Computed values

Formula & Symmetry & Case & Functional & Remark & Equilibrium activation energy of diffusion by Nb vacancies, from its most stable site (Nb-rich) [eV] & Equilibrium activation energy of diffusion by Nb vacancies, from its most stable site (N-rich) [eV] \\
\hline
Nb2N & P-31m & dissolved In, rich limits set by the pure elements or spontaneous vacancies, ignoring other compounds & PBEsol on r²SCAN geometries & the same calculation in r2SCAN missed its lab check & 6.20 & 4.59 \\
Nb₄N₃ & #139 & solute Ta atoms, rich limits from the elemental reference phases or the onset of spontaneous vacancy formation, neglecting secondary compound phases & optB86b-vdW on r²SCAN geometries & the same calculation in r2SCAN missed its lab check & 5.35 & 3.34 \\
NbN (niobium nitride) & #187 & solute Pd atoms, rich limits from the elemental reference phases or the onset of spontaneous vacancy formation, neglecting secondary compound phases & optB86b-vdW on r²SCAN geometries & the same calculation in r2SCAN missed its lab check & 5.81 & 3.14 \\